Computed values

We ran r2SCAN on ReRh2 [Immm, #71] and found that its electron-phonon coupling strength λ is 0.543 and its mean free path of electrons at 300 K is 6.639 nm.
We ran r2SCAN on ScPdZn [Cmcm, #63] and found that its electron-phonon coupling strength λ is 0.351 and its mean free path of electrons at 300 K is 7.874 nm.
When rock-salt TiC is calculated with PBEsol, the electron-phonon coupling strength λ is 0.200 and the mean free path of electrons at 300 K is 21.69 nm.
We ran r2SCAN on W2GeSi3 [Cm] and found that its electron-phonon coupling strength λ is 0.088 and its mean free path of electrons at 300 K is 43.28 nm.
We ran r2SCAN on Zr4C3O [Cmmm, #65] (on the lattice of Ti4C3O) and found that its electron-phonon coupling strength λ is 0.344 and its mean free path of electrons at 300 K is 16.59 nm.
We ran PBEsol on NbP [Pnma, #62] and found that its electron-phonon coupling strength λ is 0.367 and its mean free path of electrons at 300 K is 5.031 nm.
When TaNb2Si6 [C222, #21] is calculated with r2SCAN, the electron-phonon coupling strength λ is 0.379 and the mean free path of electrons at 300 K is 7.876 nm.
When Ta2WCN2 [Cm, #8] is calculated with PBEsol (remark: doubtful), the electron-phonon coupling strength λ is 0.066 and the mean free path of electrons at 300 K is 45.96 nm.
We ran r2SCAN on Y2Sc6C [Fm-3m] (on the lattice of Y2Sc6O) (remark: doubtful) and found that its electron-phonon coupling strength λ is 0.979 and its mean free path of electrons at 300 K is 1.163 nm.
We ran r2SCAN on MgZrCu4 [F-43m, #216] and found that its electron-phonon coupling strength λ is 0.181 and its mean free path of electrons at 300 K is 10.88 nm.
We ran r2SCAN on LaIr2B2 [Fddd, #70] and found that its electron-phonon coupling strength λ is 0.594 and its mean free path of electrons at 300 K is 4.003 nm.
We ran r2SCAN on Sc2TiN3 [Immm] (on the lattice of Sc2ZrN3) and found that its electron-phonon coupling strength λ is 0.626 and its mean free path of electrons at 300 K is 3.993 nm.
When Sc2WC2 [C2/c, #15] is calculated with r2SCAN, the electron-phonon coupling strength λ is 0.343 and the mean free path of electrons at 300 K is 6.216 nm.
When SrAgIn [Imm2, #44] is calculated with r2SCAN, the electron-phonon coupling strength λ is 0.343 and the mean free path of electrons at 300 K is 7.951 nm.
When WNbCN [Pmma] (on the lattice of TaNbCN) is calculated with r2SCAN, the electron-phonon coupling strength λ is 0.307 and the mean free path of electrons at 300 K is 9.159 nm.
We ran r2SCAN on LaAl3 [Pm-3m, #221] and found that its electron-phonon coupling strength λ is 0.532 and its mean free path of electrons at 300 K is 8.120 nm.